PBEsol run on Sr3Mg2Cu2As4 (P-3m1, trigonal) finished: volume = 22.8 Å³/atom
r²SCAN run on Cs2SrCdBi2 (P-4m2, tetragonal) finished: mean electron mass = 0.11 m_e
r2SCAN+rVV10 run on K2S (P42/mnm, tetragonal) (remark: doubtful: it includes the strain energy of another functional's geometry) finished: energy of formation = -1.17 eV/atom; vs lab value: K2S (Fm-3m): formation enthalpy = -91 kcal/mol, or -1.32 eV/atom (298 K)
HSE06 run on AgCu2I4 (I-4, tetragonal) (remark: without LO-TO splitting) finished: top optical phonon = 152 cm-1